Calculated properties

surface reaction CH3NCHO* + O* ⟶ CH3NCO* + OH* on the Cu(111) slab
functional: harmonic transition-state theory on optB88-vdW//rev-vdW-DF2
remark: the same calculation in rev-vdW-DF2 missed its lab check on barriers
log10(k_f/s⁻¹) at 200 °C, per site at unit coverages: -2.3
log10(k_f/s⁻¹) at 300 °C, per site at unit coverages: 0.5
log10(k_f/s⁻¹) at 400 °C, per site at unit coverages: 2.4
log10 of the reverse reaction rate per site in s⁻¹ at unit coverages and 300 °C: 2.5

a-SiCN:H (21 at.% H, Si46N32C26H28), one H2 molecule, at rest in the lowest-energy site of one cell, centered 2.6 Å from the nearest atom of the pristine glass, shortest H–H contact 2.51 Å
functional: r²SCAN+rVV10
remark: the glass is a bond-switching model; for the intact gas, which may also react with the glass
net AIM charge on the molecule: -0.01 e
separation of the bonded atoms in the molecule: 0.750 Å
Δr_max of the host atoms: 0.01 Å
energy cost of deforming the glass: 0.00 eV

indium arsenide (#216), substitutional Ga on the In sublattice at an anti-phase boundary on (110), translated along the interface relative to the ideal geometry, total charge 0
functional: PBEsol on r²SCAN geometries
remark: not checked against measurements; the reference site may not be converged
E_seg at the site nearest the fault plane, negative for binding: -0.041 eV

monoclinic zirconia, Ge_{Zr}, M_tot = 0 μ_B at q = 0, M_tot = 1 μ_B at q = -1
functional: HISS
remark: one charge is never the lowest (negative U); this method missed its lab check
transition level ε(0/-) measured from the VBM: 4.60 eV
transition level ε(0/-) measured down from the CBM: 1.53 eV

the reaction AlHCl2* → AlCl2* + H* on Ni(111)
functional: harmonic transition-state theory on RPBE//rev-vdW-DF2
remark: the saddle is mainly another motion than the bond's breaking
log10 k_f(200 °C) in s⁻¹: 11.5
log10 k_f(300 °C) in s⁻¹: 11.7
log10 k_f(400 °C) in s⁻¹: 11.9
log10 of the reverse reaction rate per site in s⁻¹ at unit coverages and 300 °C: 3.1
log₁₀ of the surface reaction probability per collision from the gas phase at 300 °C: -0.1

gaseous AlMe2(dmp), name: (3-dimethylaminopropyl)dimethylaluminium
functional: r²SCAN-D4//ωB97X-D3(BJ)
remark: not checked against measurements
VIE: 8.06 eV
adiabatic ionization potential: 7.20 eV

dissociation of adsorbed CH3C(CH3)NCCH3 into CH3C(CH2)NCCH3* and H* on Al-terminated θ-CuAl2(001)
functional: RPBE//rev-vdW-DF2
forward activation barrier from the adsorbed reactant: 1.14 eV

dissociative electron attachment to gas-phase NiCl(NH2) yielding Ni(NH2)⁻ + Cl
functional: PBE0-D3(BJ)//ωB97X-D3(BJ)
remark: not checked against measurements; a ground state's spin is unsure
thermochemical onset at 0 K: 3.49 eV